Calculated properties

Within TASK on r2SCAN+rVV10 geometries, a w-Al0.67Sc0.33N(0001) capacitor (Ta(110) electrodes, shorted, V = 0) (8 cation planes thick, ordered alloy with zigzag chains of the rarer cation, bcc Ta strained to fit the film, single domain) (remark: the same calculation in r2SCAN+rVV10 missed its lab check; the electrode is strained by up to 5.2%; an interface reacted; includes any change in the interface's bonding) is found to have an n-type SBH difference between polarization states (away from minus toward the electrode) of -0.15 eV.
C incorporated on the Al sublattice (C_Al) in sapphire (alumina) (charge-state-specific ground-state geometry) was studied in DD-r2SCAN (remark: not checked against measurements), where its (0/1−) acceptor level above the valence band equals 6.39 eV, its ∂(ε(0/-1) − E_VBM)/∂P equals 12 meV/GPa and its d[EC − ε(0/-1)]/dP equals 39 meV/GPa.
the gas-phase ion-pair formation e⁻ + GeCl4(py) → GeCl3(py)⁺ + Cl⁻ + e⁻ (py: pyridine) was studied in r2SCAN-D4//ωB97X-D3(BJ) (remark: not checked against measurements), where its thermodynamic energy threshold E_thr at 0 K equals 5.57 eV.
Within r2SCAN+rVV10, the reaction OH* + MeSH → SMe* + H2O (MeSH = methanethiol) on SiOCH model surface of methylated a-SiO2 (2.8 Si-CH3/nm², 1.4 OH/nm²) (in-plane cell area 1.45 nm²) (remark: not checked against measurements; one patch of a glass that a learned potential made; the slab may have a lower form) is found to have a ΔE_rxn (separated reactants → adsorbed products) of 0.10 eV, a ΔE_rxn (separated reactants → separated products) of 0.44 eV and an E_des of the gaseous product of 0.34 eV.
Within ωB97X-D3(BJ), the initial complex formed between MoBr4 and Si2H6 in the gas phase before the oxidative-addition step that yields Mo(SiH3)2Br4 (S = 1) is found to have a Si–Si distance (breaking bond) of 2.33 Å, a Mayer bond order of the breaking Si–Si bond of 0.92, a Mo–Si distance for the shorter bond formed in the reaction of 3.17 Å, a bond order from Mayer analysis of the shorter Mo–Si bond formed on going from reactants to products of 0.19, a Mo–Si bond length (longer bond formed by the reaction) of 4.03 Å and a Mayer bond order of the longer Mo-Si bond formed in the reaction of 0.00.
Within r2SCAN ΔSCF on r2SCAN+rVV10 geometries, an F atom (bonded to Mo, and to Hf of the surface; one of 3 alike) of intact adsorbed MoF6 on bare monoclinic-phase HfO2 (-111) substrate (adsorbed at an areal density of 0.76/nm²) (remark: its lab check passed, but had no case like this; at best metastable, as a reacted form is lower) is found to have an EB(F 1s) (adsorbate-free surface E_vac = 0, calibrated to one experimental line) of 690.83 eV.
β-Ga2O3 (C2/m) with Ta on 8.33% of the Ga sites (3.2×10²¹ cm⁻³) (periodic array of neutral dopants, site beside 6 O, at the undoped r2SCAN lattice, no spin-orbit coupling) was studied in r²SCAN (remark: not checked against measurements; dopant states pin the Fermi level, so the carrier count is an estimate), where its rigid-band Fermi level above the CBM of the pristine host at the same electron density equals 1.568 eV and its DOS(EF) of the pristine host under equivalent rigid-band electron doping equals 2.8e+21 per eV per cm³.
A Zn atom (bonded to 2 Cl, and to 2 O of the surface) of intact adsorbed ZnCl2 on amorphous InGaZnO4 with 6.9 OH per nm² (coverage 0.86 per nm²) was studied in HSE06 ΔSCF on r2SCAN+rVV10 geometries (remark: not checked against measurements; one small patch, and a learned potential made the glass; the surface is metastable, as it has a lower form; a bond of the surface opens), where its Zn 2p3/2 chemical shift referenced to the zinc atom bonded to 2 Cl in the free ZnCl2 molecule equals -3.63 eV.
Ta incorporated on the Si sublattice (Ta_Si) in β-silicon nitride (space group P6_3/m) (net charge +1 e) was studied in r²SCAN (remark: such values missed their lab check; the frozen core may make Si's shifts 10 to 20% too large), where its silicon 2p initial-state chemical shift in binding energy, referenced to the perfect lattice and averaged over the 2 atoms in the lower-valued of 2 distinct sets lying 3.0 Å from the centre of the defect equals 0.50 eV, its Si 2p BE(defective) − BE(pristine), initial state only, single atom, higher-valued of 2 kinds of site at 3.0 Å from the defect centre equals 0.63 eV, its initial-state EB(defective) − EB(pristine) for Si 2p, averaged over 2 atoms 3.1 Å from the defect center equals 0.59 eV, its initial-state ΔEB(Si 2p), defective minus perfect crystal, for a single atom 3.2 Å from the defect centre (lower signed value of 2 site types there) equals 0.46 eV and its initial-state ΔEB(Si 2p) w.r.t. perfect crystal (avg. of 2 atoms at r = 3.2 Å from defect center, higher-valued of 2 site types at this r) equals 0.60 eV.
Within RPBE at r2SCAN's lattice, a vacancy of Ga next to interstitial H in β-Ga2O3 (space group C2/m) (charge -2, at a 4-fold site of Ga, 4-fold site of Ga and a 4-fold site of Ga, C1 symmetry) is found to have a bond length r(H–O) in the defect centre of 0.978 Å and a H···A distance (A = nearest acceptor faced by the defect H, here O) of 2.023 Å.
Within HSE06 ΔSCF on r2SCAN+rVV10 geometries, a C atom (in C2H5S; bonded to 2 H, C and S) of the adsorbed product of the step OH* + EtSH → SEt* + H2O on surface-hydroxylated bixbyite-structured Y2O3(111) bearing 3.1 bridge-bonded OH per nm² (adsorbed at an areal density of 0.52/nm²) (remark: not checked against measurements; the product may have lower forms) is found to have a core-level C 1s binding-energy shift (relative to C bonded to 2 H, C and S in gaseous EtSH) of -1.85 eV.
A substitutional Au impurity neighboring F at an interstitial site (Au_Si–F_i) in Si (silicon) (charge +1, spin 1/2, about Cs symmetry, nucleus: Si with 4 Si at 2.34 to 2.37 Å, 5.6 Å from the atom with the most spin) was studied in PBEsol on HSE06 geometries (remark: the isotropic part lacks core polarization), where its ²⁹Si Fermi contact term equals -24.4 MHz and its anisotropic ²⁹Si hyperfine constant b (A∥ = a + 2b) equals -0.46 MHz.
An O atom (bonded to 2 In and 2 Zn; 3.55 Å from the defect) at interstitial H (charge -1; as H on metal; nearest metals Zn at 1.7 Å, Zn at 1.8 Å, Zn at 1.9 Å, In at 3.3 Å and In at 3.3 Å) in amorphous In-Ga-Zn oxide (In:Ga:Zn = 5:1:3) was studied in r²SCAN (remark: not checked against measurements; a learned potential made the glass; usually not the lowest form at this charge; without the cell's charged background, about 0.2 eV higher per unit of positive charge; with the core hole its sign may differ), where its initial-state chemical shift of the O 1s binding energy from its mean in the defect-free film equals -0.26 eV and its O 1s BE shift (initial state only, same atom, defective minus pristine) equals -0.10 eV.
A (01-16) slab of Ru (ruthenium) (space group P6_3/mmc) (vicinal to (0001), no surface reconstruction) was studied in r2SCAN+rVV10 on rescaled PBEsol geometries (remark: not checked against measurements), where its specific surface energy equals 3.55 J/m².
Within LAK + Landauer transport, asymmetric coincidence-site-lattice boundary Σ23 (5 -14 3)/(-5 -13 6) in bcc Mo, misoriented by 40.5°, with interstitial C (MLFF-screened site, rank 25 out of 82 counting from the most stable, areal solute concentration 0.66 atoms/nm²) (remark: the same calculation in r2SCAN missed its lab check on pure metals' clean boundaries) is found to have an excess specific resistance relative to the clean boundary of 0.080 fΩ m², an AR of 1.06 fΩ m², a R̄ (incident from (5 -14 3) grain) of 55.7 %, a R̄ (incident from (-5 -13 6) grain) of 54.9 % and a ballistic Landauer conductance per unit area of 0.5239 ×10¹⁵ S/m².
Within HSE06 on r2SCAN+rVV10 geometries, a zb-AlN supercell whose cation sublattice is 8.33% beryllium and whose anion sublattice is 8.33% oxygen (zero stress, one Al44Be4N44O4 special quasirandom structure (SQS)) (remark: not checked against measurements) is found to have an energy difference from the wurtzite phase, E − E_wurtzite of 48.4 meV per formula unit.
Within r²SCAN, an O atom (bonded to 1 In and 2 Ga; 2.66 Å from the defect) at interstitial H (charge +1; as a hydroxyl; nearest metals Ga at 2.3 Å, Zn at 2.6 Å, Ga at 2.9 Å, In at 3.1 Å and Ga at 3.2 Å) in amorphous indium gallium zinc oxide with an atomic ratio of In:Ga:Zn = 2:2:1 (remark: not checked against measurements; a learned potential made the glass; includes a lasting rearrangement of the glass; without the cell's charged background, about 0.2 eV higher per unit of positive charge; with the core hole its sign may differ) is found to have an initial-state chemical shift of the O 1s binding energy from its mean in the defect-free film of 0.61 eV and an O 1s BE shift (initial state only, same atom, defective minus pristine) of -0.07 eV.
Within GGA-PBEsol, a 3-atom Ru cluster on TiN(111), with a full layer of O in the places of the next N, and H on one O in three (most stable configuration found, no reaction with the surface) (remark: the same calculation in r2SCAN+rVV10 missed its lab check; rests on an intact structure that is metastable against reacting with the surface; an idealized termination) is found to have an island binding energy per atom with respect to well-separated adatoms (> 0 if bound) of 1.00 eV, an E_detach (one atom to an isolated adatom) of 2.02 eV, an energy per atom relative to the bulk metal of 3.99 eV and an Eb = (E_slab + n E_atom − E_cluster/slab)/n of 3.78 eV.
the aqueous reaction H2O + H6N2O2Si2 (SMILES O[Si]1(O)N[SiH2]N1) → Si(OH)3(NHSiH2NH2) (1 M undissociated species in pure water, implicit solvent only) was studied in ωB97M-V/C-PCM//B3LYP-D4 (remark: checked against only a few measurements), where its ΔG of reaction (25 °C) equals -92.8 kJ/mol.
Within r2SCAN+rVV10, perovskite SrTiO3 with 1 La and 1 Li both substituting for Sr per 8 formula units (lowest arrangement found, stress-free, space group Amm2, pseudocubic axes a ≤ b ≤ c) (remark: not checked against measurements) is found to have a unit cell parameter a of 3.856 Å, a b-axis lattice constant of 3.910 Å, a c of 3.910 Å, a volume per formula unit of 58.94 Å^3, a mean interoctahedral B–X–B bond angle of 166.9 ° and a maximum deviation of the cell angles from 90° of 0.6 °.
An In atom (with a share of the trapped electrons; neighbours O at 2.16, 2.23, 2.34 and 2.62 Å; nearest metal Zn at 2.73 Å; 3.13 Å from the defect) at interstitial H (charge -1; as a hydroxyl; nearest metals Zn at 2.4 Å, Ga at 2.6 Å, Ga at 2.7 Å, Zn at 3.0 Å and Ga at 3.0 Å) in amorphous indium gallium zinc oxide with an atomic ratio of In:Ga:Zn = 1:1:2 was studied in r2SCAN ΔSCF (remark: not checked against measurements; a learned potential made the glass; metals trap two of the electrons, and in HSE06 such forms are almost never as stable as charge +1; without the cell's charged background, about 0.2 eV higher per unit of positive charge), where its core-electron binding energy shift ΔCEBE of In 3d from the In mean in the defect-free film equals -0.18 eV.
O at an interstitial site (O_i) in zinc-blende boron phosphide (space group F-43m) (neutral point defects, number density 1·10²⁰ cm⁻³) was studied in r2SCAN + T-matrix and Boltzmann transport (remark: this method missed its lab check; rough, as an atom is too loosely held to be harmonic), where its kL (T = 300 K, boundary scattering length 20 nm) equals 28.8 W m-1 K-1, its kL (T = 300 K, boundary scattering length 100 nm) equals 70.2 W m-1 K-1 and its kL (T = 300 K, boundary scattering length 1000 nm) equals 142 W m-1 K-1.
Within RPBE//rev-vdW-DF2, the reaction SiClI3* → SiI3* + Cl* on Si-terminated ZrSi2(021) (axes c < a < b) (remark: the path may rise further; only an estimate, as no saddle converged; the top lies below the separated reactants or products) is found to have a saddle-point energy with respect to the gaseous reactant of 0.22 eV.
Within LAK on r2SCAN geometries, hafnium-doped R3m InGaZnO4 with a dopant concentration of 1.4×10²¹ cm⁻³ (11.1% of the zinc sites) (crystalline, Ga and Zn in distinct layers, ordered neutral dopants, lattice constants fixed at pristine r2SCAN values, SOC neglected) (remark: the same calculation in HSE06 missed its lab check) is found to have a conductivity effective mass along c (pristine host, rigid-band model, same electron density) of 0.957 m₀ and a Drude effective mass transverse to the c axis of the dopant-free host with the same number of electrons in rigid bands of 0.535 m₀.
the reaction Al(CH3)3* → Al(CH3)2* + CH3* on Al/Ni-terminated NiAl(110) precovered with 3.2 CH2CHCH2 per nm² (slab cell with a surface area of 0.94 nm²) was studied in harmonic transition-state theory on r2SCAN+rVV10//rev-vdW-DF2 (remark: the same calculation in rev-vdW-DF2 missed its lab check on clean surfaces' barriers; the saddle has no imaginary mode on a rigid slab; may be too fast, as any rise to the separated fragments isn't counted), where its log10 k_fwd (s⁻¹) at 200 °C equals 8.5, its log10 k_fwd (s⁻¹) at 300 °C equals 8.9, its log10 k_fwd (s⁻¹) at 400 °C equals 9.3 and its decadic logarithm of the reactive sticking coefficient at 300 °C in the absence of blocking by the layer equals -2.8.
Within PBEsol on r2SCAN+rVV10 geometries, a free-standing (100) film of 8 cation layers cut from tetragonal (P42/nmc) Hf0.5Zr0.5O2 (indexed on a 3.6 × 3.6 × 5.2 Å cell, Hf and Zr in alternate planes, with 3 × (O replaced by NH) on each face per 37 Å² cell) (remark: not checked against measurements; it may have no barrier to the lower form; only metastable) is found to have a specific surface energy (mean of both faces, relative to the crystal and free NH3 and H2O at 0 K) of 2.57 J/m² and an E_rel w.r.t. bulk monoclinic P21/c, NH3(g) and H2O(g) at 0 K of 851.7 meV per cation.
an antiparallel bilayer of HfSe2 on GaSe in AbbA CbA stacking (sites lettered from the bottom, anions in capitals, strained to a common lattice) was studied in optB86b-vdW (remark: not checked against measurements), where its calculated VBM–CBM gap equals 0.56 eV.
Within PBE0-D3(BJ) on r2SCAN+rVV10 geometries, the reaction Al-O + HF → Al-F + H-O of one molecule with one Al-O bond in Zr2Al2O7 glass (for cleavage of an individual 1.74 Å Al–O bond chosen for a low-lying transition state, target Al bearing 4 O, departing O shared by 2 Al and 1 Zr at 115° and 129° to that bond) (remark: a learned potential made the glass; the molecule splits at another bond first; the attacked bond doesn't fully break) is found to have a calculated product-state energy gap of the cell at the Gamma point of 5.78 eV.
A free-standing 0.78 nm thick (100) film of Pt (platinum) (space group Fm-3m) ([011] transport, 4 ML slab, 300 K) was studied in PBEsol + non-self-consistent spin-orbit coupling (remark: not checked against measurements), where its G_ball/W (ΔEF = -0.2 eV) equals 12.4 G₀/nm, its G_ball/W (ΔEF = -0.1 eV) equals 12.8 G₀/nm, its G_ball/W (ΔEF = +0.1 eV) equals 13.2 G₀/nm and its G_ball/W (ΔEF = +0.2 eV) equals 11.3 G₀/nm.
Within LAK on r2SCAN geometries, a Zn atom (bonded to 4 O; 3.32 Å from the defect) at interstitial H (charge -1; as H on metal; nearest metals Zn at 1.6 Å, Zn at 1.7 Å, In at 3.0 Å, Zn at 3.3 Å and In at 3.4 Å) in amorphous InZnO_x (In/Zn = 2/1) (remark: such values missed their lab check; a learned potential made the glass; usually not the lowest form at this charge) is found to have a ⁶⁷Zn C_Q of -20.8 MHz.
the gas-phase insertion Si(CH3)4 + SiH2 → CH3SiH2Si(CH3)2CH3 was studied in ωB97X-D3(BJ), where its entropy of reaction at 298 K and 1 bar equals -130.3 J/(mol K) and its ΔZPE of reaction equals 15.7 kJ/mol.
the gas-phase reaction Ru(EtCp)2 + Si(NH2)4 → Ru(NHSi(NH2)3)(EtCp) + EtCpH (second reactant: a molecular model of an amino group; surface modeled: silicon nitride; EtCpH: 1-ethylcyclopentadiene) was studied in transition-state theory with Eckart tunneling on r2SCAN-D4//ωB97X-D3(BJ) (remark: not checked against measurements; another of the model's groups binds in the highest saddle, which may lie too low), where its log10 of the bimolecular rate constant in cm³/(molecule·s) at 100 °C (high-pressure limit) equals -39.8, its log10 of the bimolecular rate constant in cm³/(molecule·s) at 200 °C (high-pressure limit) equals -34.7, its log10 of the bimolecular rate constant in cm³/(molecule·s) at 300 °C (high-pressure limit) equals -31.4 and its log10 of the bimolecular rate constant in cm³/(molecule·s) at 400 °C (high-pressure limit) equals -29.1.